DFT results

Calculations on a surface Ru atom (bonded to H, 6 Al and 4 Ru, and to Cl of the adsorbate; 0.1 Å above the adsorbate-free surface's top heavy atom) beside reacted HCl (split into Cl (on Al and Ru) and H (on Ru)) on pristine RuAl(110) (coverage 1.00 per nm²) with RPBE ΔSCF on r²SCAN+rVV10 geometries (remark: its lab check passed, but had no case like this; other products may be lower) yield a core-level Ru 3d5/2 binding-energy shift (relative to the substrate's own line) of 0.12 eV.